Calculated properties

- beta-yttrium trialuminide (R3̄m), (101̄1) slab, terminated by half a plane of YAl, with Y beneath: r2SCAN γ_surf 1.26 J/m²
- Ni₈Fe (I4/mmm), dilute solid solution of antimony: r2SCAN (remark: it replaces Fe) solution energy at the solubility limit 0.72 eV, solute misfit volume 7.7 Å³ per solute atom
- TaRu3 (P-6m2), (10-10) surface, ending in 2 Ru over TaRu: r2SCAN WF 4.81 eV
- monoclinic gallia, Ce_Ga center, crystallographic site 4i, (x, y, z) = (0.34, 0, 0.19): HSE06 (remark: further charges may be stable) photoluminescence linewidth at room temperature for recombination of a valence-band hole with the defect in charge state 0 0.70 eV
- Zr₄PSe₅ (C2/m), (100) slab, terminated by 2 Se, with Zr beneath: r2SCAN WF 4.63 eV
- Mo15S19 (P63/m), dilute Si solute: r2SCAN (remark: it replaces S; with a chemical potential of -1.47 eV for the replaced atom) solution enthalpy referenced to the pure solute element 0.85 eV
- Heusler GaNbNi₂, (111) slab, Ga-terminated, with Ni beneath and, on the other side, Ni-terminated, with Nb beneath: r2SCAN average surface energy 2.18 J/m², half the trace of the mean surface stress tensor (tensile positive) 0.3 N/m
- copper germanium sulphide (Imm2), (101) slab, terminated by 2 Cu, with Ge beneath: r2SCAN WF 4.78 eV
- Rh₆Mg₅Y (Cmmm), (010) slab, Mg₂Rh₂-terminated, with YMgRh₂ beneath: r2SCAN outward relaxation of surface Mg atoms relative to the slab center 0.06 Å, outward relaxation of surface Rh atoms relative to the slab center -0.13 Å
- Ir₄TbB₄ (P4₂/n), (100) slab, terminated by half a plane of Tb, with Ir beneath: r2SCAN γ_surf 1.80 J/m²
- NiLa₂O₃F₂ (Cccm), (110) slab, La-terminated, with F beneath, from the bulk band edges: HSE06 E_vac − E_CBM -0.50 eV
- Na4MgTeO6 (C2), interstitial O: r2SCAN with HSE06 band edges emission bandwidth at room temperature for electron capture by a center of charge +1 0.81 eV
- fluorite calcium difluoride, La_Ca-Y_Ca: HSE06 Eb for Fermi level at the host's own trapped hole's level (positive = bound) -0.52 eV, Eb for Fermi energy at mid-gap (positive = bound) -0.52 eV
- InGaZnO4 (P2/m), Si migration by the interstitial mechanism, ordered crystalline, charge +4: r2SCAN (remark: In r2SCAN a form with the displaced host atom further from the guest, or the host further rearranged, lies up to 0.4 eV below the lowest compact form) [0 1 0] migration barrier 1.97 eV, diffusion barrier in the (0 0 1) plane (upper limit) 2.41 eV, migration barrier ΔEm in all three dimensions (upper limit) 3.04 eV
- calcite-type chromium(III) borate, (011̄2) slab, terminated by half a plane of BO, with O beneath: r2SCAN+U sphere-integrated magnetisation of the outermost chromium atoms 2.43 μB
- barium metaniobate (Pbam), V_O (q = 0) center, 4h site at (0.2, 0.54, 0.5), O-rich conditions: r2SCAN formation energy E_f 5.62 eV
- GdAu2Si2 (I4/mmm), (103) surface, ending in Au over Si: r2SCAN WF 4.31 eV
- Sr2Sn(OH)8 (P21/c), (100) surface, ending in H (out of OH) over O, H, O (out of OH) and Sr, from the bulk band edges: HSE06 IP 7.25 eV
- BaAs₂ (Pc), (001) slab, BaAs-terminated, with As beneath and, on the other side, Ba-terminated, with BaAs beneath: r2SCAN+rVV10 average surface energy 0.65 J/m², half the trace of the mean surface stress tensor (tensile positive) 0.6 N/m
- SmZnTl (P63/mmc), (11-21) surface, ending in half a plane of Sm over ZnTl: r2SCAN γ_surf 1.16 J/m²
- UAg₂LiCl₈ (P2/m): r2SCAN+rVV10 net magnetic moment μ 0.00 μB per atom
- distrontium rhodate (I4₁/acd), dilute solid solution of lanthanum: r2SCAN (remark: it replaces Sr; with a chemical potential of -5.07 eV for the replaced atom) solution enthalpy referenced to the pure solute element -7.72 eV
- calcite-type scandium orthoborate, (101̄7) slab, terminated by half a plane of ScO₂, with BO beneath: r2SCAN γ_surf 1.22 J/m²
- Nb₂MgO₄ (Pbcm), (011) slab, terminated by half a plane of Nb, with 2 O, MgNb, 2 O and Nb beneath, from the bulk band edges: HSE06 IP 4.05 eV